Bi2Mg4O9 (space group P-3c1), Sn on Bi's site | r2SCAN with HSE06 band edges (remark: further charges may be stable) | 300 K emission peak width (FWHM) for capture of a CBM electron by the 0 charge state: 0.54 eV